With HSE06@PBE, we obtain for trigonal MgZn5O6 (space group P3m1, No. 156) (+2% biaxial strain in the (0001) plane) a calculated band gap of 2.79 eV.
With PBEsol, we obtain for a 2D slab of CdPbO2 (-1% biaxial strain in its plane) (remark: doubtful) an electron affinity of 2.54 eV.
Calculations on tetragonal NaLiAsPN4 (space group I-4, No. 82) (-1.5% uniaxial strain along [001]) with PBEsol (remark: doubtful) yield a mh* (harmonic average over directions) of 1.311 m_0.
With PBEsol, we obtain for Ba4HfO6 (space group R-3c) (+0.5% uniaxial strain along [0001]) a mean lateral strain ε_lat of -0.129 %.
With r2SCAN, we obtain for CsSnBrI2 perovskite (space group P4/mmm, No. 123) (-1.5% biaxial strain in the (001) plane) a cell volume per atom of 44.5 A^3/atom.
Calculations on a 2D slab of GeSb2SeTe3 (-2.4% biaxial strain in its plane) with PW91 yield a mh* (harmonic average over directions) of 0.253 m_0.
Calculations on a 2D slab of ZrPtS2Se2 (-0.75% biaxial strain in its plane) with r2SCAN yield a conduction-band effective mass of 0.40 m_0.
Calculations on Sc3InAl2N6 (space group Cm) with r2SCAN yield an a-axis lattice constant of 12.08 Å, a b lattice parameter of 3.393 Å, a lattice parameter c of 7.893 Å, a density ρ of 4.073 g/cm^3, a mean nearest-neighbour distance of 1.977 Å and a β (conventional cell) of 102.2 °.
With PBE, we obtain for hexagonal Li9Ge4 (space group P63/mmc, No. 194) (+1.2% uniaxial strain along [0001]) a mean lateral strain ε_lat of 0.036 %.
With PBEsol, we obtain for α-quartz SiO2 (space group P3121) (-2% uniaxial strain along [0001]) an a-axis lattice constant of 4.972 Å, a lattice parameter c of 5.344 Å, a density ρ of 2.616 g/cm^3, a mean nearest-neighbour distance of 1.620 Å, a min. Si–1NN distance of 1.620 Å and a distance from Si to its farthest first-shell neighbor of 1.624 Å. Experiment gives unstrained SiO2 (quartz, P3121) a = 4.9, c = 5.39 Å. Experiment gives unstrained SiO2 (β-quartz (low-temperature, trigonal), P3121) a density of 2.65 g/cm³ (298 K).
Calculations on In2GaSb3 (space group Imm2) with PBEsol yield a heat of formation of -0.08 eV per atom.
With PBE, we obtain for trigonal Cu6In3Al2GaO12 (space group P-31m, No. 162) (+1% biaxial strain in the (0001) plane) (remark: doubtful) an out-of-plane strain ε⊥ for the (0001) orientation of -0.501 %.